Within GGA-PBEsol, the (010) surface of AuIn₂Sn₂ intermetallic in Fmm2 (thickness t = 7.3 Å) is found to have a work function of 4.24 eV.
The (001) surface of ordered Si₀.₅Ge₀.₅ in C2/c (11.1 Å slab, dangling bonds saturated with H) was studied in GGA-PBE, where its electron affinity equals 3.68 eV.